First-principles data

At the r2SCAN level, AgCr2S4 in #160 shows a V/N of 18.1 Å³ per atom. According to RPBE, NaLa2PS2 in P-3m1 (compare: mixture) has a GGA-RPBE atomic volume of 27.47 Å³ per atom and a RPBE formation energy of -1.744 eV atom⁻¹. According to HSE06, Ag2Au4S3 in #34 has a calculated E_gap of 1.57 eV. At the HSE06 level, IrAsTe in #198 shows a calculated E_gap of 1.48 eV. At the r2SCAN level, Ca6La3Os in #194 shows a V/N of 40.1 Å³ per atom. At the r2SCAN level, ScAg2Ga in #225 shows a V/N of 17.6 Å³ per atom. At the r2SCAN level, NpNi2Ge2 in I4/mmm shows a V/N of 16.1 Å³ per atom. At the r2SCAN level, AgHgVO4 in #7 shows a mass density of 5.74 g/cm3 and a cohesive energy per atom of 4.16 eV atom⁻¹. At the HSEsol level, Cs2AgGaBr6 in #164 shows an E_form of -1.26 eV atom⁻¹. According to r2SCAN+rVV10, Li5Pd6In5 in P-1 has a net magnetization of 0.00 Bohr magnetons per atom. At the r2SCAN level, Pb3Bi2Si3O12 in #4 shows a mass density of 7.30 g/cm3 and a signed distance to the hull of all other phases (positive above) of 10 meV atom⁻¹. At the HSE06 level, Ag3AsS3 in R3c shows a calculated E_gap of 1.90 eV. When it is measured, the band gap is 2.0 eV (approximate).